Simulation summary

r2SCAN run on AgAlRuTi (I4̄m2, #119), neutral antisite Ru on the Ag sublattice, 36-atom cell finished: average nearest-neighbor outward relaxation at the defect site = -0.041 Å, largest displacement of a host atom = 0.146 Å
r2SCAN run on ordered Hf₀.₅Ti₀.₅Cr₂ (F4̄3m, #216), neutral antisite Cr on the Hf sublattice, 24-atom cell finished: average nearest-neighbor outward relaxation at the defect site = -0.037 Å, largest displacement of a host atom = 0.040 Å
r2SCAN run on AlCa₆Mg₅ (C2/m, #12), neutral Ca vacancy (next to 2 Al, 6 Ca and 6 Mg), 24-atom cell finished: average nearest-neighbor outward relaxation at the defect site = -0.351 Å, largest displacement of a host atom = 1.432 Å
r2SCAN run on InN₇Sc₄Y₂ (Imm2, #44), neutral N vacancy (site 2 of 7), 28-atom cell finished: average nearest-neighbor outward relaxation at the defect site = 0.040 Å, largest displacement of a host atom = 0.100 Å
r2SCAN run on AsGaIn₂P₂ (Cm, #8), neutral antisite P on the As sublattice, 36-atom cell finished: average nearest-neighbor outward relaxation at the defect site = -0.059 Å, largest displacement of a host atom = 0.069 Å
r2SCAN run on AlB₂Rh₅Sc₂ (P4/mbm, #127), neutral antisite Rh on the Al sublattice, 40-atom cell finished: average nearest-neighbor outward relaxation at the defect site = 0.016 Å, largest displacement of a host atom = 0.047 Å
r2SCAN run on ordered Zr₀.₇₅Ti₀.₂₅N (I4/mmm, #139), neutral N vacancy (next to 1 Ti and 5 Zr), 32-atom cell finished: average nearest-neighbor outward relaxation at the defect site = 0.032 Å, largest displacement of a host atom = 0.084 Å
r2SCAN run on Ba₂Hf₂O₇Sr (I4/mmm, #139), neutral Ba vacancy, 24-atom cell finished: average nearest-neighbor outward relaxation at the defect site = 0.062 Å, largest displacement of a host atom = 0.164 Å
r2SCAN run on Hf5TiC2N4 (P-3m1), neutral Hf vacancy (site 3 of 3), 36-atom cell finished: average nearest-neighbor outward relaxation at the defect site = 0.071 Å, largest displacement of a host atom = 0.072 Å
r2SCAN run on CsPS₃ (Immm, #71), neutral Cs vacancy, 40-atom cell finished: average nearest-neighbor outward relaxation at the defect site = 0.045 Å, largest displacement of a host atom = 0.285 Å
r2SCAN run on MnNaO₄ (P2₁/c, #14), neutral Na vacancy, 24-atom cell finished: average nearest-neighbor outward relaxation at the defect site = 0.060 Å, largest displacement of a host atom = 0.453 Å
HSE06 run on Ba2MgB2S6 (C2/m), neutral B vacancy, 33-atom cell finished: average nearest-neighbor outward relaxation at the defect site = -0.355 Å, largest displacement of a host atom = 1.443 Å
r2SCAN run on GaIn₅P₆ (Cm, #8), neutral In vacancy (site 3 of 5), 36-atom cell finished: average nearest-neighbor outward relaxation at the defect site = -0.187 Å, largest displacement of a host atom = 0.299 Å
r2SCAN run on Al₈NiZr₂ (P4/mmm, #123), neutral Al vacancy (site 2 of 3), 33-atom cell finished: average nearest-neighbor outward relaxation at the defect site = -0.033 Å, largest displacement of a host atom = 0.060 Å
r2SCAN run on AgAu₄Pd₃Sn₈ (P3̄m1, #164), neutral antisite Ag on the Au sublattice (next to 2 Pd and 6 Sn), 48-atom cell finished: average nearest-neighbor outward relaxation at the defect site = 0.009 Å, largest displacement of a host atom = 0.023 Å
r2SCAN run on CaLa₂Zn₃ (P4/mmm, #123), neutral Zn vacancy (next to 8 La), 24-atom cell finished: average nearest-neighbor outward relaxation at the defect site = -0.029 Å, largest displacement of a host atom = 0.037 Å
r2SCAN run on In6P5As (Pm), neutral As-on-P antisite (site 3 of 5), 24-atom cell finished: average nearest-neighbor outward relaxation at the defect site = 0.051 Å, largest displacement of a host atom = 0.061 Å
PBEsol run on KNaNbO₅Sm (P4/nmm, #129), neutral Na vacancy, 36-atom cell finished: average nearest-neighbor outward relaxation at the defect site = 0.052 Å, largest displacement of a host atom = 0.253 Å
r2SCAN run on Ag₃O₈PdSc₃ (C2/m, #12), neutral Ag vacancy (site 2 of 2), 30-atom cell finished: average nearest-neighbor outward relaxation at the defect site = 0.062 Å, largest displacement of a host atom = 0.281 Å
r2SCAN run on CdPbSn₂Te₄ (P2/m, #10), neutral Cd vacancy, 32-atom cell finished: average nearest-neighbor outward relaxation at the defect site = 0.082 Å, largest displacement of a host atom = 0.237 Å
r2SCAN run on K2SrSnCl6 (R3), neutral Sr-on-K antisite (site 1 of 2), 30-atom cell finished: average nearest-neighbor outward relaxation at the defect site = -0.275 Å, largest displacement of a host atom = 1.000 Å
r2SCAN run on Ga₇Ni₅Sc (C2, #5), neutral antisite Sc on the Ga sublattice (next to 5 Ga, 5 Ni and 2 Sc), 26-atom cell finished: average nearest-neighbor outward relaxation at the defect site = 0.056 Å, largest displacement of a host atom = 0.177 Å
r2SCAN run on Al₃Cu₂Sc (P6/mmm, #191), neutral antisite Sc on the Cu sublattice, 36-atom cell finished: average nearest-neighbor outward relaxation at the defect site = 0.132 Å, largest displacement of a host atom = 0.148 Å
r2SCAN run on Y4PtSe2S (P2/m), neutral S vacancy, 32-atom cell finished: average nearest-neighbor outward relaxation at the defect site = -0.014 Å, largest displacement of a host atom = 0.068 Å
r2SCAN+rVV10 run on Mo2S3Te (Pmc21), neutral Mo-on-Te antisite, 24-atom cell finished: average nearest-neighbor outward relaxation at the defect site = -0.082 Å, largest displacement of a host atom = 0.142 Å
r2SCAN run on CuGa₂Hf₆ (P6̄2m, #189), neutral Ga vacancy, 27-atom cell finished: average nearest-neighbor outward relaxation at the defect site = -0.080 Å, largest displacement of a host atom = 0.217 Å
r2SCAN run on ordered Sn₀.₀₆₂₅Ge₀.₉₃₇₅ (R3m, #160), neutral Ge vacancy (site 14 of 15), 48-atom cell finished: average nearest-neighbor outward relaxation at the defect site = -0.319 Å, largest displacement of a host atom = 0.433 Å
r2SCAN run on C₃Mo₅W (Cm, #8), neutral W vacancy, 36-atom cell finished: average nearest-neighbor outward relaxation at the defect site = -0.042 Å, largest displacement of a host atom = 0.080 Å
r2SCAN run on ScPdSn (P-62c), neutral Sn vacancy, 36-atom cell finished: average nearest-neighbor outward relaxation at the defect site = -0.022 Å, largest displacement of a host atom = 0.134 Å
r2SCAN run on Zr5S8 (R-3m), neutral S vacancy (4-fold site), 26-atom cell finished: average nearest-neighbor outward relaxation at the defect site = 0.017 Å, largest displacement of a host atom = 0.084 Å
HSE06 run on MgZn7S7Te (P1), neutral S vacancy (site 6 of 7), 32-atom cell finished: average nearest-neighbor outward relaxation at the defect site = -0.180 Å, largest displacement of a host atom = 0.647 Å
r2SCAN run on Ga₂Mg₅Rh₄ (P1̄, #2), neutral Rh vacancy (11-fold site), 33-atom cell finished: average nearest-neighbor outward relaxation at the defect site = 0.014 Å, largest displacement of a host atom = 0.417 Å